Calculated properties

CoSi2 in Fm-3m, off-center Nb on Co's site; RPBE (remark: not checked against measurements); formation energy relative to that of Nb's most stable site (extreme Co-rich limit, where a native defect costs no energy) 1.74 eV; formation energy relative to that of Nb's most stable site (extreme Si-rich limit, where a native defect costs no energy) 0.83 eV; formation energy relative to that of Nb's most stable site (chemical potentials midway between their two extremes) 1.28 eV